Compound & Symmetry & Functional & Modulus of rigidity (G) [GPa] & Young's modulus E [GPa] & Poisson coefficient & Density [g/cc] & Bulk modulus −V(∂P/∂V) [GPa] & Universal anisotropy index (5G_V/G$_{R}$ + K$_{V}$/K$_{R}$ − 6) \\
\hline
BaPt$_{3}$Si & P4mm & DFT (r2SCAN) & 48.1 & 128 & 0.33 & 12.6 & 126 & 0.17 \\
CaPdAu & Imma & DFT (r2SCAN) & 39.2 & 104 & 0.33 & 9.56 & 101 & 0.46 \\
La$_{2}$NiIr$_{3}$ & R-3m & DFT (r2SCAN) & 55.6 & 150 & 0.35 & 13.8 & 167 & 0.38 \\
Tl$_{4}$Nb$_{2}$S$_{11}$ & P-1 & r²SCAN+rVV10 & 7.5 & 20.2 & 0.35 & 5.22 & 22.5 & 3.0 \\
ordered ScSe$_{0.8}$S$_{0.2}$ & Immm & DFT (r2SCAN) & 47.0 & 120 & 0.28 & 4.80 & 90.9 & 1.7 \\
Y$_{3}$C$_{2}$ & P-3m1 & r²SCAN+rVV10 & 30.0 & 76.8 & 0.28 & 4.60 & 53.5 & 4.8 \\
Y2Ru2CP2 & C2/m & DFT (r2SCAN) & 66.6 & 172 & 0.29 & 6.54 & 134 & 0.68 \\
BaCeN$_{2}$ & P6$_{3}$/mmc & DFT (r2SCAN) & 43.6 & 116 & 0.33 & 6.88 & 113 & 0.53 \\